A single selenium impurity atom in Hf4Zr3N8 in C2/m was studied in r2SCAN, where its ΔH_sol(Se on N site) equals 1.37 eV, its N-site substitutional solution enthalpy of Se at solute saturation equals 3.02 eV and its Se_N defect relaxation volume ΔV_rel equals 11.3 Å3.
A single selenium impurity atom in Zr7N8 in P-1 was studied in r2SCAN, where its ΔH_sol(Se on N site) equals 1.35 eV, its N-site substitutional solution enthalpy of Se at solute saturation equals 3.00 eV and its Se_N defect relaxation volume ΔV_rel equals 11.9 Å3.
A single selenium impurity atom in ζ-Mn2N was studied in r2SCAN, where its ΔH_sol(Se on N site) equals 1.10 eV, its N-site substitutional solution enthalpy of Se at solute saturation equals 2.95 eV and its Se_N defect relaxation volume ΔV_rel equals 21.6 Å3.